Simulation summary

compound	case	functional	remark	result
bare TiN(100)	reaction MoCp2H2 → MoH2(C5H5)* + C5H5* (MoCp2H2 = bis(cyclopentadienyl)dihydridomolybdenum), 1.16 nm² cell, gas at 10 Pa	transition-state theory on rev-vdW-DF2//r2SCAN+rVV10	this method missed its lab check on sticking probabilities; a higher saddle may lie on the way; crowded by its periodic images; the adsorbed molecule has a nearly broken bond	k_B T² d ln k/dT for the reaction from the adsorbed state at 250 °C 0.13 eV; log10 of the rate constant from the adsorbed state in s⁻¹ at 250 °C 11.9; log10 of the site-normalized forward reaction rate in s⁻¹ at 250 °C, treating the reaction as irreversible 4.2
Ru (0001), bare	reaction [C5H6O2]H* + Hf(NMe2)4 → [C5H6O2]Hf(NMe2)3* + HNMe2 (Hf(NMe2)4 = tetrakis(dimethylamido)hafnium) at a full inhibitor layer of acetylacetone (enol) (bound by Hacac → C5H7O2* + ½ H2; 2.5 per nm²), 1.57 nm² cell, gas at 10 Pa	transition-state theory on rev-vdW-DF2//r2SCAN+rVV10	not checked against measurements; with estimated vibrations	k_B T² d ln k/dT for the reaction from the adsorbed state at 250 °C 0.55 eV; log10 of the rate constant from the adsorbed state in s⁻¹ at 250 °C 3.3; log10 of the rate constant of the reverse reaction in s⁻¹ at 250 °C 0.3; Arrhenius activation energy for desorption of the gaseous product at 250 °C 0.72 eV; log10[k_des(product) (s⁻¹)] at 250 °C 11.1; log10 of the reaction probability at 250 °C -8.9
amorphous SiO2 with 4.1 OH per nm²	reaction O-H* + MoO2Cl2 → O-MoO2Cl* + HCl at a full inhibitor layer of (dimethylamino)trimethylsilane (bound by SiMe3(NMe2) + H* → SiC3H9* + C2H7N; 2.8 per nm²), 1.45 nm² cell, gas at 10 Pa	transition-state theory on HSE06-D3(BJ)//r2SCAN+rVV10	not checked against measurements; one patch of a glass that a learned potential made; the slab has a lower form; with estimated vibrations	k_B T² d ln k/dT for the reaction from the adsorbed state at 400 °C 1.15 eV; log10 of the rate constant from the adsorbed state in s⁻¹ at 400 °C 2.8; log10 of the rate constant of the reverse reaction in s⁻¹ at 400 °C 7.5; log10 of the reaction probability at 400 °C -10.3
a-HfO2 with an OH site density of 6.7 sites/nm²	reaction [C2H5O]* + MoO2Cl2 → Cl* + [C2H5O]MoO2Cl at a full inhibitor layer of ethanol (bound by EtOH + OH* → C2H5O* + H2O; 5.9 per nm²), 1.19 nm² cell, gas at 10 Pa	transition-state theory on r2SCAN+rVV10	not checked against measurements; from a constrained structure, not a true saddle; one patch of a glass that a learned potential made; the constraint may raise the top; with estimated vibrations	k_B T² d ln k/dT for the reaction from the adsorbed state at 400 °C 0.18 eV; log10 of the prefactor of the reaction from the adsorbed state in s⁻¹ at 400 °C 11.7; log10 of the rate constant from the adsorbed state in s⁻¹ at 400 °C 10.4; log10 of the reaction probability at 400 °C -3.1
a-Al2O3 with an OH site density of 7.2 sites/nm²	reaction [C4H11O3Si]* + Mo(CO)6 → [C4H11O3Si]Mo(CO)5* + CO at a full inhibitor layer of butyltrihydroxysilane (bound by Si(nBu)(OH)3 + OH* → SiC4H11O3* + H2O; 3.6 per nm²), less one molecule per cell,, 1.11 nm² cell, gas at 10 Pa	transition-state theory on optB88-vdW//r2SCAN+rVV10	not checked against measurements; one patch of a glass that a learned potential made; the reference layer relaxed to a lower form; the slab has a lower form; with estimated vibrations	k_B T² d ln k/dT for the reaction from the adsorbed state at 250 °C 1.35 eV; log10 of the rate constant from the adsorbed state in s⁻¹ at 250 °C -0.4; log10 of the rate constant of the reverse reaction in s⁻¹ at 250 °C 7.4; log10 of the reaction probability at 250 °C -9.0
β-Si3N4(0001) surface with OH and NH densities of 6.0 and 6.0 nm⁻², respectively	reaction C4H12NSi* + H2 → C4H13NSi + H* at a full inhibitor layer of bis(dimethylamino)dimethylsilane (bound by SiMe2(NMe2)2 + H* → SiC4H12N* + C2H7N; 2.0 per nm²), 1.50 nm² cell, gas at 10 Pa	transition-state theory on r2SCAN+rVV10	this method missed its lab check on layers' densities and losses; the slab has a lower form	k_B T² d ln k/dT for the reaction from the adsorbed state at 250 °C 2.55 eV; log10 of the prefactor of the reaction from the adsorbed state in s⁻¹ at 250 °C 8.8; log10 of the rate constant from the adsorbed state in s⁻¹ at 250 °C -15.7; log10 of the rate constant of the reverse reaction in s⁻¹ at 250 °C -1.3; Arrhenius activation energy for desorption of the gaseous product at 250 °C 0.43 eV; log10 of the attempt frequency for desorption of the volatile product in s⁻¹ at 250 °C 16.7
W (110), bare	reaction Hf(MeCp)2Me(OMe) → C14H19HfO* + H* (by C-H scission; Hf(MeCp)2Me(OMe) = methoxo(methyl)bis(methylcyclopentadienyl)hafnium) at a full inhibitor layer of ethanol (bound by EtOH → C2H5O* + ½ H2; 6.7 per nm²), 1.48 nm² cell, gas at 10 Pa	transition-state theory on r2SCAN+rVV10	not checked against measurements; an unconfirmed saddle; its electronic state is in doubt; the inhibitors move aside, over an unknown barrier; with estimated vibrations	k_B T² d ln k/dT for the reaction from the adsorbed state at 250 °C 2.47 eV; log10 of the prefactor of the reaction from the adsorbed state in s⁻¹ at 250 °C 10.7; log10 of the rate constant from the adsorbed state in s⁻¹ at 250 °C -13.1; log10 of the reaction probability at 250 °C -26.1